{"compound": "tetragonal (P42/nmc) ZrO2 with Sc on 6.25% of the cation sites and compensating vacancies on 1.56% of the O sites", "system": "clamped to the polar phase's (001) plane at 0% biaxial strain, in its own lowest orientation, one quasi-random Zr30Sc2O63 cell", "method": "HSE06 on r2SCAN+rVV10 geometries", "remark": "not checked against measurements", "computed band gap (counting any defect levels) [eV]": 5.49}
{"compound": "w-AlN:Sc with Sc at 16.7% of cation sites", "system": "biaxially strained (-3%) (0001) film, single Al40Sc8N48 SQS, coherent polarization reversal through the layered hexagonal phase", "method": "HSE06 on r2SCAN+rVV10 geometries", "computed band gap (at the transition state) [eV]": 3.37}
{"compound": "monoclinic P21/c HfO2 doped with 6.25% Ti on the cation sites", "system": "Hf30Ti2O64 SQS supercell, one configuration, matched to the polar phase's (111) plane at -1% biaxial strain, own lowest-energy orientation", "method": "HSE06 on r2SCAN+rVV10 geometries", "remark": "not checked against measurements; the monoclinic phase is strongly distorted", "computed band gap (counting any defect levels) [eV]": 4.96}
{"compound": "rutile TiO2", "system": "(110) film strained 50% of the way to the lattice of IrO2, space group Cmm2", "method": "DD-PBE0 on r2SCAN+rVV10 geometries", "remark": "not checked against measurements", "computed band gap [eV]": 3.10}
{"compound": "zinc blende GaN co-doped with 8.33% Mg and 8.33% Zr on the cation sites", "system": "zero external stress, random alloy modelled by one Ga40Mg4Zr4N48 SQS", "method": "HSE06 on r2SCAN+rVV10 geometries", "remark": "this method missed its lab check", "computed band gap (counting any defect levels) [eV]": 2.93}
{"compound": "Ce-substituted Pca2₁ Hf0.25Zr0.75O2, 3.12% of cation sites", "system": "unstressed, one Zr24Hf7CeO64 SQS, uniform polarization inversion, polar → tetragonal → reversed polar", "method": "HSE06 on r2SCAN+rVV10 geometries", "computed band gap (at the transition state) [eV]": 4.19}
{"compound": "polar orthorhombic (Pca2_1) HfO2, Gd on 6.25% of cation sites, Ti on 3.12% of cation sites, compensating O vacancies on 1.56% of O sites", "system": "cell relaxed to zero stress, single Hf29Gd2TiO63 SQS, lowest-energy polarization inversion path found with no imposed uniformity, 32 f.u.", "method": "HSE06 on r2SCAN+rVV10 geometries", "remark": "4f levels left out", "computed band gap (at the transition state) [eV]": 4.87}
{"compound": "In/Nb co-substituted Pca2₁ ZrO2 (In on 6.25% of cation sites, Nb on 6.25% of cation sites)", "system": "zero stress, single Zr28In2Nb2O64 SQS, homogeneous polarization switching via Pbcm, O ions crossing the cation planes", "method": "HSE06 on r2SCAN+rVV10 geometries", "computed band gap (at the transition state) [eV]": 4.80}